First-principles data

When a (100) film of Ni2AuZn (about 8 Å thick (on the ordered crystal's own axes)) is calculated with hybrid DFT (HSE06) (remark: doubtful: the cells may be in different spin or electronic states, so their differences needn't come from the stated change), the work function φ is 4.9 eV. When the SnPd2Ti2 (0001) surface [R-3m, no. 166] (film 14.2 angstroms in thickness) is calculated with WC (remark: doubtful), the work function φ is 3.8 eV. When the SnTi2N (11-20) surface [R3m, no. 160] (film 6.1 angstroms in thickness) is calculated with DFT (LDA), the work function φ is 3.8 eV. We ran r²SCAN-L on a slab cut parallel to the (001) plane of In2PdCa (~8 Å thick) and found that its work function φ is 3.8 eV. When the AgAuMgSr (11-20) surface [R3m, no. 160] (film 7.0 angstroms in thickness) is calculated with hybrid DFT (HSE06), the work function φ is 3.4 eV. When the (11-20) surface of Ru5Pt [P-6m2] (4.1 Å film) is calculated with DFT (PBEsol), the work function φ is 4.7 eV. In the lab, In (I4/mmm) shows a work function of 4.2 eV. When the (11-20) surface of In [P63/m] (8.8 Å film) is calculated with DFT (r2SCAN), the work function φ is 3.9 eV. When a (11-20) film of RbCrVCl6 (about 9 Å thick, with I for the outermost Cl) is calculated with SOGGA, the work function φ is 4.9 eV. When a slab cut parallel to the (10-10) plane of Rh3MgCa2 (ca. 10 Å thick, in the ordered crystal's own setting) is calculated with vdW-DF3-opt1, the work function φ is 3.2 eV. When the (110) surface of YScCu2 [P4/mmm] (7.0 Å film) is calculated with HISS, the work function φ is 3.3 eV. We ran DFT (r2SCAN) on a slab cut parallel to the (100) plane of RhRuTaGe (thickness ≈ 8 Å, Pt substituted for the outermost Rh) and found that its work function φ is 4.8 eV. We ran DFT (LDA) on the FeCoScGe2 (100) surface [I-4m2, no. 119] (film 3.9 angstroms in thickness) (remark: doubtful) and found that its work function φ is 4.4 eV. When a slab cut parallel to the (001) plane of NiIr2 (~12 Å thick ({110} of the parent cubic lattice), outermost Ir replaced by Cu) is calculated with DFT (PBEsol), the work function φ is 4.5 eV. We ran DFT (r2SCAN) on the InAgIrMg (110) surface [F-43m, no. 216] (film 9.1 angstroms in thickness) (remark: doubtful) and found that its work function φ is 4.3 eV. When the Al3Ir (0001) surface [P63/mmc, no. 194] (film 7.7 angstroms in thickness) is calculated with hybrid DFT (HSE06), the work function φ is 3.4 eV. We ran MGGAC on the (100) surface of ScRh2Si2 [I4/mmm] (3.9 Å film) and found that its work function φ is 4.7 eV. We ran DFT (r2SCAN) on the Ni2TiSc (110) surface [P4/mmm, no. 123] (film 4.3 angstroms in thickness) and found that its work function φ is 3.6 eV. We ran SG4 on the (110) surface of YbAu2 [I4/mmm] (7.8 Å film) and found that its work function φ is 3.5 eV. Experimentally, WO2 (P21/c) has a work function of 4.95 eV. When the (101) surface of rutile WO2 [P42/mnm] (7.1 Å film) is calculated with DFT (r2SCAN), the work function φ is 3.9 eV. We ran DFT (r2SCAN) on the GaCo3Sc2 (10-10) surface [P63/mmc, no. 194] (film 12.9 angstroms in thickness) and found that its work function φ is 3.5 eV. We ran HSE12s on the NbTiSi4 (100) surface [C2/m, no. 12] (film 13.6 angstroms in thickness) and found that its work function φ is 4.3 eV. We ran hybrid DFT (HSE06) on the Pd5Fe4 (110) surface [I4/mmm, no. 139] (film 11.3 angstroms in thickness) (remark: doubtful: the cells may be in different spin or electronic states, so their differences needn't come from the stated change) and found that its work function φ is 4.3 eV. We ran hybrid DFT (HSE06) on the (10-10) surface of YRu2 [P63/mmc] (13.5 Å film) and found that its work function φ is 2.9 eV. When a slab cut parallel to the (110) plane of Pd2Cr3 (~8 Å thick) is calculated with hybrid DFT (HSE06), the work function φ is 4.9 eV. We ran hybrid DFT (HSE06) on the (100) surface of LaAuN [P4/nmm] (9.1 Å film) and found that its work function φ is 2.9 eV. When a slab cut parallel to the (110) plane of Ag2RhSr4 (about 13 Å thick, orientation given in the ordered crystal's axes, with sodium in place of the outermost strontium) is calculated with DFT (PBEsol), the work function φ is 2.8 eV. We ran HISS on the (100) surface of SrMoNiP2 [I-4m2] (5.8 Å film) (remark: doubtful) and found that its work function φ is 4.0 eV. When the BiInAg (100) surface [Immm, no. 71] (film 8.3 angstroms in thickness) is calculated with hybrid DFT (HSE06), the work function φ is 4.1 eV. We ran DFT (PBEsol) on a Sb_Sn center in a sheet of ordered Sn0.5Ge0.5Se2 (16.7% Sb-doped) and found that its work function φ is 5.4 eV. We ran DFT (r2SCAN) on the YLa2Mg5 (110) surface [I4/mmm, no. 139] (film 12.9 angstroms in thickness) and found that its work function φ is 3.3 eV. When the Pd8Pt2Rh (001) surface [C2/m, no. 12] (film 17.7 angstroms in thickness) is calculated with SOGGA, the work function φ is 4.9 eV. We ran SOGGA on the IrRuLaP2 (100) surface [P4/nmm, no. 129] (film 8.4 angstroms in thickness) and found that its work function φ is 3.9 eV.